Q: What does r2SCAN+D3(BJ) give for monoclinic C22F14 in #12?
A: The E_f is -0.63 eV/atom.

Q: What does PBEsol give for rhombohedral AlZnPSe in #160?
A: The elastic Debye temperature θ_D is 368.8 K.